1. gas-phase dissociative ionization e⁻ + IrMeF3 → IrMeF2⁺ + F + 2 e⁻: PBE0-D3(BJ)//ωB97X-D3(BJ) (remark: not checked against measurements; a ground state's spin is unsure) thermochemical threshold energy at 0 K 12.48 eV
2. the aqueous cleavage of the Si-O bond of Si(OSiH3)(OH)2-OSiH3 (a cluster model of SiO2) by water (helped by H2SO4), 3 further explicit waters, etchant at 1 mol/L, its parts already together, associative path: PBE0-D3(BJ)/SMD//B3LYP-D4 (remark: this method missed its lab check) Gibbs energy of the product complex relative to the separated reactants (25 °C) 35.8 kJ/mol
3. a single Cu adatom at an A step (with a square microfacet) of fcc Co(111): r2SCAN+rVV10 (remark: this method missed its lab check on barriers) hopping barrier on the upper terrace 0.066 eV, hopping barrier along the step's foot 0.337 eV, barrier for descending the step by a hop, from its upper edge 0.703 eV, Ehrlich-Schwoebel barrier by a hop (descent saddle less terrace saddle) 0.658 eV, barrier for descending the step by exchange, from its upper edge 0.476 eV, Ehrlich-Schwoebel barrier by exchange (descent saddle less terrace saddle) 0.431 eV
4. ZnO(0001) (wurtzite, hydroxylated, 5.6 bridging OH/nm²), surface Zn atom (bonded to 4 O; 1.3 Å below the adsorbate-free surface's top heavy atom; one of 2 alike) beside reacted acetylacetone (enol) (split into C5H7O2 (on Zn) and H (on O)), coverage 0.92 per nm²: r2SCAN on r2SCAN+rVV10 geometries (remark: the slab has an unscreened polarization field; other products may be lower) Bader charge of Zn (ground state) 1.28 e, Bader charge of Zn (with the core hole, counting its charge) 1.85 e, range of the initial-state Zn 2p3/2 shifts over the like atoms (highest less lowest) 0.08 eV
5. amorphous SiO2 with 4.1 OH per nm², band of the Si-O stretch of OH bonded to Si (mixed with the motion of the slab's own bonds; the higher in wavenumber of 2 such; one mode per cell) at the reacting site before the step O-H* + Si2Cl6 → O-Si(SiCl3)Cl2* + HCl (SiCl3 = trichlorosilyl), 1.5 nm² cell: r2SCAN+rVV10 (remark: such values missed their lab check in r2SCAN+rVV10; one small patch, and a learned potential made the glass) harmonic wavenumber 964 cm-1, harmonic wavenumber with D in place of H 944 cm-1
6. monoclinic Al3YN4 in Cm, Cu at the Y position (CuY), an ordered alloy: r2SCAN meta-GGA (remark: this charge state isn't settled) Bader charge of the Cu atom (defect charge +2) 0.59 e
7. H-transfer step from adsorbed NH2N to the Mo(321) surface, NH2N* → NHN* + H*: rev-vdW-DF2 N-H distance in the transition state (breaking bond) 1.38 Å, magnitude of the transition state's imaginary frequency (rigid slab) 1326 cm-1, net Bader charge on the adsorbate in the transition state -1.24 e, zero-point correction to the forward barrier -0.22 eV
8. OH-terminated a-InGaZnO4 with 3.4 HCl/nm² adsorbed (rearranged structure), removal of one surface atom as ZnCl2(g), 1.16 nm² cell: RPBE//r2SCAN+rVV10 (remark: not checked against measurements; a rebuilt layer, which a real surface needn't reach; an upper bound; one patch of a glass that a learned potential made) removal energy (at the easiest site found, with any ligands taken from the surface) 0.92 eV
9. gaseous Te(CF3), name: (trifluoromethyl)tellurium: ωB97M-V//ωB97X-D3(BJ) Te 5p share of the orbital emptied by vertical ionization 96 %, root-mean-square radius of the orbital emptied by vertical ionization 1.6 Å
10. β-Si3N4(0001) surface terminated with 6.0 NH2 and 6.0 NH per nm², band of the C-O stretch of CO bonded to Mo (the higher in wavenumber of 2 such; one mode per cell) at the reacting site after the step Mo(CO)6 → Mo(CO)5* + CO, 1.5 nm² cell: DFT (PBEsol) (remark: the product may have lower forms) mean length of the stretching bonds 1.160 Å
11. an extra H atom in amorphous Ti35Si22N43, mean over cells, without zero-point energy: PBEsol on rescaled r2SCAN geometries (remark: not checked against measurements; for H in metallic glasses such barriers are mostly above the measured ones; a learned potential made the glass) activation energy of permeation (per atom, from H2 gas) 0.83 eV, activation energy of diffusion 1.27 eV
12. surface reaction Ti(CH3CH(CH2)CH3)(CH3)Cl2(ads) → Ti(CH3)Cl2(ads) + CH3CH(CH2)CH3(ads) on Al-terminated Al3Ti(110): rev-vdW-DF2 (remark: this method puts whole depositions too far uphill) reaction energy (each species adsorbed separately) 0.23 eV